First-principles data

* TiSn (space group P63/mmc): rVV10 computed band gap 0.00 eV
* LuAu5 (space group F-43m): AM05+U volume 18.6 Å³/atom
* MgSc2ZrO (space group P4/mmm): MACE-MPA-0 (machine-learned potential) volume 18.6 Å³/atom
* LaPd3Si (space group P4mm): vdW-DF3-opt1 density of states within about 0.2 eV of the Fermi level 0.579 states/eV per atom
* I8BrCl3 (space group P1), -2.25% isotropic strain within the (100) plane: DD-r2SCANH computed smallest direct gap 2.651 eV
* Nb5Mo (space group P4/mmm): PET-OMat-S (machine-learned potential) lowest optical phonon at the zone centre (negative if imaginary) 43.94 cm⁻¹
* Sc2SbSe (space group R-3m): DFT (PBEsol) density of states within about 0.2 eV of the Fermi level 0.482 states/eV per atom, mean Fermi velocity 4.830 10⁵ m/s, shear modulus (Hill average) 45.82 GPa, Young's modulus (Hill average) 115.3 GPa, elastic constant C11 133.0 GPa, elastic constant C12 39.54 GPa
* ordered Ta0.25Nb0.75Ru (space group Imm2): DFT (PBEsol) density of states within about 0.4 eV of the Fermi level 0.931 states/eV per atom, shear modulus (Hill average) 52.72 GPa, Young's modulus (Hill average) 148.1 GPa, highest zone-centre vibration of the computed cell 240.2 cm⁻¹, energy of mixing from TaRu and NbRu in the Cmmm structure 0.071 meV/atom, Poisson's ratio (Hill average) 0.405
* Al3N2As (space group I-4m2), cell parameters taken from Al3N2P: PET-MAD-S 1.6 (machine-learned potential) (remark: without LO-TO splitting) top optical phonon 667 cm-1
* CdCuOS (space group P4/nmm): MACE-MPA-0 (machine-learned potential) lowest optical phonon at the zone centre (negative if imaginary) 30.85 cm⁻¹
* CaTl2I4 (space group C2/m), -3.6% uniaxial deformation along [010]: DFT (PBEsol) lowest optical phonon at the zone centre (negative if imaginary) 22.73 cm⁻¹, mean electronic relative permittivity 4.844, long-wavelength refractive index (mean over directions) 2.201
* Cu2TlGaSe4 (space group I-42m): N12 volume 23.5 Å³/atom
* ordered In0.5Al0.5P0.25Sb0.5As0.25 (space group C2): r2SCAN meta-GGA hole mass (harmonic mean over directions) 0.186 m_e
* LiLuS2 (space group R-3m): r2SCAN meta-GGA static permittivity 17.5
* Sr2TiSnO6 (space group I4/m): DFT (PBEsol) highest zone-centre vibration of the computed cell 785.1 cm⁻¹
* TlAuI2 (space group C2/m): SCAN+rVV10 energy of formation -0.50 eV/atom